Formula, Space group, Method, Bulk modulus K [GPa], experimental value
As₂PPd₈, #12, r2SCAN meta-GGA, 153, -
BiCr₂GdO₈, #119, r2SCAN+rVV10, 131, -
Ni2HfGe, Fm-3m, r2SCAN meta-GGA, 183, -
As₂BaP, #5, r2SCAN+rVV10, 44, -
In2TeSe, P-6m2, r2SCAN+rVV10, 25, -
CuC3N7H2, P21/c, r2SCAN+rVV10, 37, -
CuBi, Pmma, r2SCAN+rVV10, 48, -
Al₈CuY₂, #123, r2SCAN meta-GGA, 82, -
Ti6GeN, R-3m, r2SCAN meta-GGA, 148, -
In₂MgPr₃, #164, r2SCAN meta-GGA, 49, -
Cu₂PSe₃, #12, r2SCAN meta-GGA, 50, -
AgTa₂Te₄, #12, r2SCAN+rVV10, 63, -
Au₂HgSm₂, #127, r2SCAN+rVV10, 89, -
Mo₄N₃, #12, r2SCAN meta-GGA, 332, -
AuGaLi, #187, r2SCAN meta-GGA, 73, -
Ge₄HfSc, #38, r2SCAN meta-GGA, 101, -
La₂MgSb₂, #139, r2SCAN meta-GGA, 54, -
CaCu5-type LaCu5, P6/mmm, r2SCAN meta-GGA, 108, -
Au, Fm-3m, r2SCAN+rVV10, 168, "bulk modulus = 167 GPa (fcc, commercial purity)"
Ga₂GeN₄Zn, #121, r2SCAN+rVV10, 196, -
O₃RhSm, #62, r2SCAN meta-GGA, 205, -
Cs₄Ga₂Se₅, #2, r2SCAN+rVV10, 16, -
O₂₈Ta₈WZn₇, #1, r2SCAN meta-GGA, 132, -
HoNd₃O₁₄Zr₄, #166, r2SCAN meta-GGA, 177, -